Q: What does r2SCAN meta-GGA give for phosphorus on Si sites in the B20 CoSi(001) / N-terminated TiN(111) coincidence interface (solute coverage 1 atom per 1.15 nm², 6:15 coincidence cell, 0° rotation, TiN strained 1.5% and -2.4%) (remark: not checked against measurements; an idealized interface, with no sites tried inside the TiN; r2SCAN probably overstates its magnetism; may not be fully relaxed; the host has moments that may be an artifact; the interface was relaxed in a higher electronic state)?
A: The energy of the solute at its most stable segregation site minus that on a substitutional site in bulk CoSi is -0.54 eV.

Task: estimate the r2SCAN meta-GGA result for substitutional Cl_Co at the coincidence boundary between B20 CoSi (001) and bcc Ta (110) (solute on the most open Co site, 1.15 nm² per solute atom, 6:15 surface-cell match, 1° rotation, Ta strain 2.7% and -3.2%) (remark: not checked against measurements; an idealized interface, with no sites tried inside the Ta; r2SCAN probably overstates its magnetism; the host has moments that may be an artifact; the interface was relaxed in a higher electronic state; the solute relaxes over 1 Å off that site).
Answer: E_seg relative to a substitutional site in bulk CoSi (negative if bound) -3.90 eV